r2SCAN predicts that S on N's site next to a vacancy of Ga in wurtzite GaN (P63mc) (charge -2, Cs symmetry, local vibrational mode: the highest of 4, mainly a stretch of Ga-S, in a phonon gap) (remark: its lab check passed, but had no case like this) has a harmonic frequency shift Δω for ³⁴S relative to ³²S at the defect's sulfur site of -3.7 cm-1. r2SCAN predicts that the C(Si)–Ga(Si) pair in 4H-SiC (4H polytype, charge 0, Cs symmetry, local vibrational mode: the highest of 3, mostly of atoms other than the defect's C, in a phonon gap) (remark: its lab check passed, but had no case like this) has a harmonic isotope shift ν(¹³C) − ν(¹²C) for substitution of the defect C atom of -1.9 cm-1.